r²SCAN+U gives CoNaRb<sub>2</sub>F<sub>6</sub> (#71) a magnetic moment per atom of 0.0 μB/atom.
r2SCAN gives the XPS S 2p signal of YPS<sub>4</sub> (#142) (reference: 2H-TaS2, in space group 194) a binding energy relative to the valence band maximum of 160.91 eV, a binding energy shift ΔE<sub>B</sub> of 0.10 eV, an initial-state shift of -0.76 eV and a core-level shift due to final-state effects of 0.87 eV.
r²SCAN + SOC gives mobile holes (h⁺) in orthorhombic perovskite HfBaS<sub>3</sub> a Seebeck coefficient S at T = 600 K and doping concentration 1e+18 cm⁻³ of 749 μV/K, a Seebeck coefficient S at T = 600 K and doping concentration 1e+19 cm⁻³ of 551 μV/K, a Seebeck coefficient S at T = 600 K and doping concentration 1e+20 cm⁻³ of 358 μV/K and a Seebeck coefficient S at T = 600 K and doping concentration 1e+21 cm⁻³ of 179 μV/K.
r2SCAN predicts that GaY<sub>3</sub>O<sub>6</sub> (#36) (at 300 K) has a median mean free path (MFP) of heat-conducting phonons of 51 nm, a thermal-conductivity-weighted median phonon group velocity of 3.3 km/s and a median lifetime of heat-carrying phonons of 11 ps.